First-principles data

Calculations on the step from cyclo[CH₂CH₂CHCHCH₂CHCHCH]* and O* (initial state) to cyclo[CH₂CHCHCH₂CHCHCHCH]* and OH* (final state) on the Rh(100) facet with rev-vdW-DF2 (remark: this method missed its lab check) yield an activation barrier from the separately adsorbed reactants of 0.82 eV. With optB88-vdW//rev-vdW-DF2, we obtain for the reaction NH3* + O* → NH2* + OH* on Ir(111) precovered with 9.7 O per nm² (1.03 nm² cell) (remark: the same calculation in rev-vdW-DF2 missed its lab check on clean surfaces' barriers; the layer rearranges into a higher form than its reference, and a lower one may exist; the search may have missed a lower arrangement of the layer) an activation barrier from the separately adsorbed reactants of 0.70 eV, a reverse activation barrier from the separately adsorbed products of 0.07 eV and an energy of the transition state less that on the clean surface, both relative to the gas of 0.99 eV. Calculations on the reaction Ti(N(CH3)2)2(NH2)Cl* + H* → Ti(N(CH3)2)2(NH2)* + HCl* on N/Ti-terminated TiN(100) with rev-vdW-DF2 (remark: this method missed its lab check; the saddle is only one stage's, and another may be higher; freeing the products takes more than this barrier; DFT didn't follow the whole path; a reactant or product has no intact minimum) yield an activation barrier from the separately adsorbed reactants of 2.37 eV. Calculations on the reaction MoBr* + H* → Mo* + HBr* on Mo/Si-terminated tetragonal MoSi2(110) with rev-vdW-DF2 (remark: this method missed its lab check; a lower path, on which other bonds change too, may exist) yield an activation barrier from the separately adsorbed reactants of 2.06 eV. Calculations on the reaction Cu(acac)* + H* → Cu* + Hacac* on Al/Cu-terminated η2-CuAl(001) (axes b < c < a) (Hacac: acetylacetone (enol), acac: acetylacetonate) with r2SCAN+rVV10//rev-vdW-DF2 (remark: the same calculation in rev-vdW-DF2 missed its lab check; the saddle is only one stage's, and another may be higher; DFT didn't follow the whole path) yield an activation barrier from the separately adsorbed reactants of 1.57 eV. Calculations on the reaction SiH₄* + F* → SiH₃* + HF* on Si/Ti-terminated C54-TiSi₂(131) (axes a < b < c) with r2SCAN+rVV10//rev-vdW-DF2 (remark: the same calculation in rev-vdW-DF2 missed its lab check; a lower path, on which other bonds change too, may exist) yield an activation barrier from the separately adsorbed reactants of 1.93 eV. Calculations on Al(CH₃)₃I* + ZrI₃* → Al(CH₃)₂I* + Zr(CH₃)I₃* on the Al-terminated (110) surface of D0₂₃ ZrAl₃ with r2SCAN+rVV10//rev-vdW-DF2 (remark: the same calculation in rev-vdW-DF2 missed its lab check; an adsorbate has partly split; the saddle is only one stage's, and another may be higher; the barrier may be too low, as DFT didn't follow the whole path; DFT didn't follow the whole path) yield an activation barrier from the separately adsorbed reactants of 0.34 eV. Calculations on the reaction Hf(N(CH3)2)2(NH2)(Cp)* + H* → Hf(N(CH3)2)(NH2)(Cp)* + HN(CH3)2* on Hf/N-terminated HfN(100) with r2SCAN+rVV10//rev-vdW-DF2 (remark: the same calculation in rev-vdW-DF2 missed its lab check; a much lower path may exist) yield an activation barrier from the separately adsorbed reactants of 2.24 eV. With RPBE//rev-vdW-DF2, we obtain for the reaction Mo(acac)3* + O* → Mo(CH3C(O)CC(CH3)O)(acac)2* + OH* on Mo(110) precovered with 6.8 O per nm² (1.75 nm² cell, acac: acetylacetonate) (remark: close to its periodic image, so may depend on the cell's size) an activation barrier from the separately adsorbed reactants of 1.95 eV. Calculations on the reaction Ru(cod)(CO)3* + O* → Ru(cyclo[CCH2CH2CHCHCH2CH2CH])(CO)3* + OH* on Ru(0001) precovered with 7.5 O per nm² (1.59 nm² cell, cod: 1,5-cyclooctadiene) with RPBE//rev-vdW-DF2 (remark: a ligand is bound by another atom than usual) yield an activation barrier from the separately adsorbed reactants of 2.06 eV. Calculations on the reaction Al(CH3CH(CH2)CH3)2* + Ti(N(CH3)2)2Cl2* → Al(CH3CH(CH2)CH3)2Cl* + Ti(N(CH3)2)2Cl* on Al-terminated Al3Ti(110) with r2SCAN+rVV10//rev-vdW-DF2 (remark: the same calculation in rev-vdW-DF2 missed its lab check; may include the slab's own magnetism; close to its periodic image, so may depend on the cell's size; only an estimate, as no saddle converged) yield an activation barrier from the separately adsorbed reactants of 0.73 eV. With rev-vdW-DF2, we obtain for the reaction Hf(CH3)2Cp2* + H* → Hf(CH3)2(Cp)* + CpH* on Si-terminated HfSi(210) (axes b < c < a) (remark: this method missed its lab check; only an estimate, as no saddle converged) an activation barrier from the separately adsorbed reactants of 0.89 eV. Calculations on the reaction RuF5* + H* → RuF4* + HF* on Al-terminated RuAl(100) precovered with 14.9 H per nm² (1.07 nm² cell) with r2SCAN+rVV10//rev-vdW-DF2 (remark: the same calculation in rev-vdW-DF2 missed its lab check on clean surfaces' barriers; the layer rearranges into a higher form than its reference, and a lower one may exist; only an estimate, as no saddle converged) yield an activation barrier from the separately adsorbed reactants of 3.29 eV. With r2SCAN+rVV10//rev-vdW-DF2, we obtain for the reaction CH₃N(C)CH₂CH(CH₃)O* + O* → CH₃N(C)CH₂C(CH₃)O* + OH* on the Ni(111) surface (remark: the same calculation in rev-vdW-DF2 missed its lab check) an activation barrier from the separately adsorbed reactants of 1.60 eV. With rev-vdW-DF2, we obtain for the reaction Sc(N(CH3)2)3* + H* → Sc(N(CH3)2)2* + HN(CH3)2* on Sc/Si-terminated ScSi(010) (axes c < a < b) (remark: this method missed its lab check; the saddle is only one stage's, and another may be higher; DFT didn't follow the whole path) an activation barrier from the separately adsorbed reactants of 1.74 eV. Calculations on the reaction Ni(iPr-amd)2* + H* → Ni(iPr-amd)* + HiPr-amd* on Al-terminated Ni2Al3(10-11) (HiPr-amd: N,N'-diisopropylacetamidine, iPr-amd: N,N'-diisopropylacetamidinate) with rev-vdW-DF2 (remark: this method missed its lab check; the barrier may be far too high, as the path may not begin at the reactant's lowest pose) yield an activation barrier from the separately adsorbed reactants of 1.76 eV. Calculations on the reaction HI* + O* → OH* + I* on Al/Cu-terminated θ-CuAl2(101) with optB88-vdW//rev-vdW-DF2 (remark: the same calculation in rev-vdW-DF2 missed its lab check) yield an activation barrier from the separately adsorbed reactants of 0.14 eV. Calculations on the reaction NH* + O* → OH* + N* on Si-terminated CoSi2(111) precovered with 9.9 N per nm² (1.12 nm² cell) with RPBE//rev-vdW-DF2 (remark: the surface itself rearranges; the layer rearranges into a higher form than its reference, and a lower one may exist; an adsorbed state may be short-lived; the program warned about an electronic state; may include a further rebuilding of the surface; a lower minimum lies just before the saddle) yield an activation barrier from the separately adsorbed reactants of 0.46 eV. With RPBE//rev-vdW-DF2, we obtain for the reaction WOF4* + Si* → WOF3* + SiF* on Si-terminated tetragonal WSi2(112) precovered with 12.9 O per nm² (surface cell area 1.24 nm²) (remark: the surface itself rearranges; it may split as it lands; the layer rearranges into a higher form than its reference, and a lower one may exist; the barrier may be too high, as the path starts above the reactants' lowest state; may include a further rebuilding of the surface) an activation barrier from the separately adsorbed reactants of 2.67 eV.